Simulation summary

| formula | symmetry | theory | birefringence Δn at 589 nm for a photon energy below the direct gap | refractive index at 589 nm (for photon energies below the direct gap) |
|---|---|---|---|---|
| Mg2WMo2O8 | Cmc2_1, #36 | r2SCAN with independent particles and HSE06's gap, at 589 nm | 0.772 | 2.63 |
| KAuS | Cmcm, #63 | r2SCAN+rVV10 with independent particles and HSE06's gap, at 589 nm | 0.473 | 2.33 |